2H-aluminum nitride, O<sub>i</sub> defect, charge -2, no free-carrier scattering, 1e20 defects/cm³, averaged over directions; PBEsol (partly with r²SCAN force constants) + T-matrix and Boltzmann transport (remark: the same calculation in r2SCAN missed its lab check on dopants that give free carriers; the defect's scattering is probably a little low); lattice thermal conductivity (T = 300 K, boundary mean free path Λ<sub>b</sub> = 20 nm): 24.6 W/(m K); lattice thermal conductivity (T = 300 K, boundary mean free path Λ<sub>b</sub> = 100 nm): 44.9 W/(m K); lattice thermal conductivity (T = 300 K, boundary mean free path Λ<sub>b</sub> = 1000 nm): 66.0 W/(m K)
zinc-blende gallium phosphide, Sb<sub>Ga</sub> defect, charge +2, no free-carrier scattering, 1e20 defects/cm³; HSE06 (partly with r²SCAN force constants) + T-matrix and Boltzmann transport (remark: the same calculation in r2SCAN missed its lab check on dopants that give free carriers; the defect's scattering is probably a little low); lattice thermal conductivity (T = 300 K, boundary mean free path Λ<sub>b</sub> = 20 nm): 6.89 W/(m K); lattice thermal conductivity (T = 300 K, boundary mean free path Λ<sub>b</sub> = 100 nm): 16.4 W/(m K); lattice thermal conductivity (T = 300 K, boundary mean free path Λ<sub>b</sub> = 1000 nm): 36.7 W/(m K)
zinc-blende indium phosphide (F-43m), Bi<sub>P</sub> defect, neutral, 1e20 defects/cm³; PBEsol (partly with r²SCAN force constants) + T-matrix and Boltzmann transport (remark: the same calculation in r2SCAN missed its lab check); κ<sub>L</sub> (300 K, defect mass perturbation only): 20.1 W/(m K); phonon thermal conductivity at 300 K with defect-induced force-constant changes but no mass difference: 28.3 W/(m K)
carbon (Fd-3m), Ce<sub>C</sub> defect, neutral; HSE06 (partly with r²SCAN force constants) + T-matrix and Boltzmann transport (remark: the same calculation in r2SCAN missed its lab check; rough, as it's largely extrapolated to long waves; from a small supercell, whose images affect the defect strongly); κ<sub>L</sub> at 300 K with 1 × 10²¹ defects/cm³: 82.7 W/(m K)
wurtzite gallium nitride (P6<sub>3</sub>mc), F<sub>N</sub> defect, charge +2, no free-carrier scattering, 1e20 defects/cm³, averaged over directions; HSE06 (partly with r²SCAN force constants) + T-matrix and Boltzmann transport (remark: the same calculation in r2SCAN missed its lab check on dopants that give free carriers; the defect's scattering is probably a little low); lattice thermal conductivity (T = 300 K, boundary mean free path Λ<sub>b</sub> = 20 nm): 15.7 W/(m K); lattice thermal conductivity (T = 300 K, boundary mean free path Λ<sub>b</sub> = 100 nm): 31.7 W/(m K); lattice thermal conductivity (T = 300 K, boundary mean free path Λ<sub>b</sub> = 1000 nm): 59.6 W/(m K)
monoclinic gallium oxide, H<sub>i</sub> defect, charge +1, no free-carrier scattering, 1e20 defects/cm³, axes b < c < a; PBEsol (partly with r²SCAN force constants) + T-matrix and Boltzmann transport (remark: the same calculation in r2SCAN missed its lab check on dopants that give free carriers; the defect's scattering is probably a little low; rough, as an atom is too loosely held to be harmonic); lattice thermal conductivity κ<sub>lat</sub> in the [100] direction at 300 K: 11.1 W/(m K); phonon thermal conductivity in the b direction at 300 K: 18.8 W/(m K); lattice contribution to the thermal conductivity normal to both the a and b axes at 300 K: 14.5 W/(m K)
corundum (alumina), Si<sub>O</sub> defect, charge +4, Si relaxed off the site, like an interstitial beside a vacancy, no free-carrier scattering, 1e20 defects/cm³; PBEsol (partly with r²SCAN force constants) + T-matrix and Boltzmann transport (remark: the same calculation in r2SCAN missed its lab check on dopants that give free carriers; the defect's scattering is probably a little low); κ<sub>L</sub> (⊥ c, 300 K): 23.3 W/(m K); lattice thermal conductivity along the c axis at 300 K: 23.5 W/(m K)
rutile tin dioxide, H<sub>O</sub> defect, charge +1, no free-carrier scattering, 1e20 defects/cm³, averaged over directions; HSE06 (partly with r²SCAN force constants) + T-matrix and Boltzmann transport (remark: the same calculation in r2SCAN missed its lab check on dopants that give free carriers; the defect's scattering is probably a little low); lattice thermal conductivity (T = 300 K, boundary mean free path Λ<sub>b</sub> = 20 nm): 10.6 W/(m K); lattice thermal conductivity (T = 300 K, boundary mean free path Λ<sub>b</sub> = 100 nm): 17.7 W/(m K); lattice thermal conductivity (T = 300 K, boundary mean free path Λ<sub>b</sub> = 1000 nm): 24.7 W/(m K)
boron nitride (F-43m), P<sub>B</sub> defect, neutral, 1e20 defects/cm³; PBEsol (partly with r²SCAN force constants) + T-matrix and Boltzmann transport (remark: the same calculation in r2SCAN missed its lab check; from a small supercell, whose images affect the defect strongly); lattice thermal conductivity (T = 300 K, boundary mean free path Λ<sub>b</sub> = 20 nm): 54.9 W/(m K); lattice thermal conductivity (T = 300 K, boundary mean free path Λ<sub>b</sub> = 100 nm): 125 W/(m K); lattice thermal conductivity (T = 300 K, boundary mean free path Λ<sub>b</sub> = 1000 nm): 215 W/(m K)
monoclinic hafnium oxide, Ta<sub>Hf</sub> defect, charge +1, no free-carrier scattering, 1e20 defects/cm³, axes a < b < c; HSE06 (partly with r²SCAN force constants) + T-matrix and Boltzmann transport (remark: the same calculation in r2SCAN missed its lab check on dopants that give free carriers; the defect's scattering is probably a little low; the change in the bonds probably reaches beyond the atoms calculated; the host's anharmonic force constants fit less well than usual); lattice thermal conductivity κ<sub>lat</sub> in the [100] direction at 300 K: 13.2 W/(m K); phonon thermal conductivity in the b direction at 300 K: 14.0 W/(m K); lattice contribution to the thermal conductivity normal to both the a and b axes at 300 K: 11.2 W/(m K)
zinc-blende aluminum antimonide, Be<sub>Al</sub> defect, charge -1, no free-carrier scattering; HSE06 (partly with r²SCAN force constants) + T-matrix and Boltzmann transport (remark: the same calculation in r2SCAN missed its lab check on dopants that give free carriers; the defect's scattering is probably a little low); lattice contribution to the thermal conductivity at 300 K with 1 × 10¹⁷ defects per cm³: 68.6 W/(m K); lattice thermal conductivity (LTC) with 1 × 10^18 defects/cm^3 at T = 300 K: 68.2 W/(m K); lattice thermal conductivity at 300 K for a defect concentration of 1 × 10¹⁹ cm⁻³: 65.1 W/(m K); κ<sub>L</sub> at 300 K with 1 × 10²⁰ defects/cm³: 49.6 W/(m K); κ<sub>L</sub> at 300 K with 1 × 10²¹ defects/cm³: 26.4 W/(m K)
MgO (Fm-3m), vacancy on Mg's site, charge -2, no free-carrier scattering; r²SCAN + T-matrix and Boltzmann transport (remark: this method missed its lab check on dopants that give free carriers; the defect's scattering is probably a little low; the change in the bonds probably reaches beyond the atoms calculated; a lower structure may have been missed; this charge state may not be the stable one); lattice contribution to the thermal conductivity at 300 K with 1 × 10¹⁷ defects per cm³: 53.8 W/(m K); lattice thermal conductivity (LTC) with 1 × 10^18 defects/cm^3 at T = 300 K: 53.6 W/(m K); lattice thermal conductivity at 300 K for a defect concentration of 1 × 10¹⁹ cm⁻³: 52.0 W/(m K); κ<sub>L</sub> at 300 K with 1 × 10²⁰ defects/cm³: 41.9 W/(m K); κ<sub>L</sub> at 300 K with 1 × 10²¹ defects/cm³: 22.0 W/(m K)
4H-silicon carbide (P6<sub>3</sub>mc), Te<sub>C</sub> defect, 4H polytype, quasi-cubic (k) C site, charge +2, no free-carrier scattering, 1e20 defects/cm³, averaged over directions; PBEsol (partly with r²SCAN force constants) + T-matrix and Boltzmann transport (remark: the same calculation in r2SCAN missed its lab check on dopants that give free carriers; from a small supercell, whose images affect the defect strongly); κ<sub>L</sub> (300 K, defect mass perturbation only): 144 W/(m K)
indium gallium zinc oxide (R3m), Nb<sub>In</sub> defect, ordered model, charge +2, no free-carrier scattering, 1e20 defects/cm³, averaged over directions; PBEsol (partly with r²SCAN force constants) + T-matrix and Boltzmann transport (remark: the same calculation in r2SCAN missed its lab check on dopants that give free carriers; the defect's scattering is probably a little low; the change in the bonds probably reaches beyond the atoms calculated; the real, disordered material conducts heat much less well); lattice thermal conductivity (T = 300 K, boundary mean free path Λ<sub>b</sub> = 20 nm): 4.68 W/(m K); lattice thermal conductivity (T = 300 K, boundary mean free path Λ<sub>b</sub> = 100 nm): 7.78 W/(m K); lattice thermal conductivity (T = 300 K, boundary mean free path Λ<sub>b</sub> = 1000 nm): 12.9 W/(m K)
baddeleyite (zirconia), Ga<sub>Zr</sub> defect, charge -1, no free-carrier scattering, 1e20 defects/cm³, averaged over directions; r²SCAN + T-matrix and Boltzmann transport (remark: this method missed its lab check on dopants that give free carriers; the defect's scattering is probably a little low; the host's anharmonic force constants fit less well than usual); phonon thermal conductivity at 300 K with defect-induced force-constant changes but no mass difference: 9.13 W/(m K)
zinc-blende boron phosphide, C<sub>P</sub> defect, charge -1, no free-carrier scattering, 1e20 defects/cm³; HSE06 (partly with r²SCAN force constants) + T-matrix and Boltzmann transport (remark: the same calculation in r2SCAN missed its lab check on dopants that give free carriers; from a small supercell, whose images affect the defect strongly); lattice thermal conductivity (T = 300 K, boundary mean free path Λ<sub>b</sub> = 20 nm): 31.3 W/(m K); lattice thermal conductivity (T = 300 K, boundary mean free path Λ<sub>b</sub> = 100 nm): 87.5 W/(m K); lattice thermal conductivity (T = 300 K, boundary mean free path Λ<sub>b</sub> = 1000 nm): 218 W/(m K)
beta-silicon nitride, P<sub>Si</sub> defect, charge +1, no free-carrier scattering, averaged over directions; r²SCAN + T-matrix and Boltzmann transport (remark: this method missed its lab check on dopants that give free carriers; the defect's scattering is probably a little low; this method makes the pure crystal's conductivity far too high); lattice contribution to the thermal conductivity at 300 K with 1 × 10¹⁷ defects per cm³: 205 W/(m K); lattice thermal conductivity (LTC) with 1 × 10^18 defects/cm^3 at T = 300 K: 205 W/(m K); lattice thermal conductivity at 300 K for a defect concentration of 1 × 10¹⁹ cm⁻³: 203 W/(m K); κ<sub>L</sub> at 300 K with 1 × 10²⁰ defects/cm³: 188 W/(m K); κ<sub>L</sub> at 300 K with 1 × 10²¹ defects/cm³: 129 W/(m K)
zinc-blende aluminum arsenide, O<sub>i</sub> defect, charge -2, no free-carrier scattering, 1e20 defects/cm³; PBEsol (partly with r²SCAN force constants) + T-matrix and Boltzmann transport (remark: the same calculation in r2SCAN missed its lab check on dopants that give free carriers; the defect's scattering is probably a little low); lattice thermal conductivity (T = 300 K, boundary mean free path Λ<sub>b</sub> = 20 nm): 5.15 W/(m K); lattice thermal conductivity (T = 300 K, boundary mean free path Λ<sub>b</sub> = 100 nm): 9.76 W/(m K); lattice thermal conductivity (T = 300 K, boundary mean free path Λ<sub>b</sub> = 1000 nm): 18.2 W/(m K)
wurtzite beryllium oxide (P6<sub>3</sub>mc), B<sub>Be</sub> defect, charge -1, B relaxed off the site, no free-carrier scattering, 1e20 defects/cm³, averaged over directions; HSE06 (partly with r²SCAN force constants) + T-matrix and Boltzmann transport (remark: the same calculation in r2SCAN missed its lab check on dopants that give free carriers; the defect's scattering is probably a little low); phonon thermal conductivity at 300 K with defect-induced force-constant changes but no mass difference: 145 W/(m K)
bixbyite indium oxide (Ia-3), Si<sub>In</sub> defect, S6-symmetric In site, charge +1, no free-carrier scattering, 1e20 defects/cm³; HSE06 (partly with r²SCAN force constants) + T-matrix and Boltzmann transport (remark: the same calculation in r2SCAN missed its lab check on dopants that give free carriers; the defect's scattering is probably a little low); phonon thermal conductivity at 300 K with defect-induced force-constant changes but no mass difference: 12.1 W/(m K)
zinc-blende gallium arsenide, W<sub>Ga</sub> defect, charge +1, 2 unpaired electrons, no free-carrier scattering, 1e20 defects/cm³; PBEsol (partly with r²SCAN force constants) + T-matrix and Boltzmann transport (remark: the same calculation in r2SCAN missed its lab check on dopants that give free carriers; the defect's scattering is probably a little low; leaves out scattering by the defect's spin or reorientation); lattice thermal conductivity (T = 300 K, boundary mean free path Λ<sub>b</sub> = 20 nm): 4.74 W/(m K); lattice thermal conductivity (T = 300 K, boundary mean free path Λ<sub>b</sub> = 100 nm): 8.82 W/(m K); lattice thermal conductivity (T = 300 K, boundary mean free path Λ<sub>b</sub> = 1000 nm): 14.7 W/(m K)
zinc-blende GeSi (F-43m), Ca on Si's site, ordered model, charge -2, Ca relaxed off the site, no free-carrier scattering, 1e20 defects/cm³; r²SCAN + T-matrix and Boltzmann transport (remark: this method missed its lab check on dopants that give free carriers; the real, disordered material conducts heat much less well); κ<sub>L</sub> (300 K, defect mass perturbation only): 123 W/(m K); phonon thermal conductivity at 300 K with defect-induced force-constant changes but no mass difference: 32.8 W/(m K)
wurtzite zinc oxide, Mg<sub>Zn</sub> defect, neutral, 1e20 defects/cm³; HSE06 (partly with r²SCAN force constants) + T-matrix and Boltzmann transport (remark: the same calculation in r2SCAN missed its lab check); κ<sub>L</sub> (⊥ c, 300 K): 48.5 W/(m K); lattice thermal conductivity along the c axis at 300 K: 50.3 W/(m K)
zinc-blende InAs (F-43m), Sn on As's site, charge -1, no free-carrier scattering, 1e20 defects/cm³; PBEsol (partly with r²SCAN force constants) + T-matrix and Boltzmann transport (remark: the same calculation in r2SCAN missed its lab check on dopants that give free carriers; the host's gap nearly or wholly closes in this functional); κ<sub>L</sub> (300 K, defect mass perturbation only): 19.1 W/(m K)
zinc-blende gallium antimonide, B<sub>Ga</sub> defect, neutral; PBEsol (partly with r²SCAN force constants) + T-matrix and Boltzmann transport (remark: the same calculation in r2SCAN missed its lab check; the host's gap nearly or wholly closes in this functional); lattice contribution to the thermal conductivity at 300 K with 1 × 10¹⁷ defects per cm³: 29.9 W/(m K); lattice thermal conductivity (LTC) with 1 × 10^18 defects/cm^3 at T = 300 K: 29.8 W/(m K); lattice thermal conductivity at 300 K for a defect concentration of 1 × 10¹⁹ cm⁻³: 28.3 W/(m K); κ<sub>L</sub> at 300 K with 1 × 10²⁰ defects/cm³: 20.9 W/(m K); κ<sub>L</sub> at 300 K with 1 × 10²¹ defects/cm³: 9.96 W/(m K)
α-germanium, Li<sub>Ge</sub> defect, charge -3, Li relaxed off the site, like an interstitial beside a vacancy, no free-carrier scattering, 1e20 defects/cm³; PBEsol (partly with r²SCAN force constants) + T-matrix and Boltzmann transport (remark: the same calculation in r2SCAN missed its lab check on dopants that give free carriers; rough, as its electronic state depends on the k-points; the host's gap nearly or wholly closes in this functional; rough, as a distortion around the defect is nearly unstable; the force constants are rough; sensitive to a small gap between the defect's levels); lattice thermal conductivity (T = 300 K, boundary mean free path Λ<sub>b</sub> = 20 nm): 4.24 W/(m K); lattice thermal conductivity (T = 300 K, boundary mean free path Λ<sub>b</sub> = 100 nm): 6.33 W/(m K); lattice thermal conductivity (T = 300 K, boundary mean free path Λ<sub>b</sub> = 1000 nm): 9.20 W/(m K)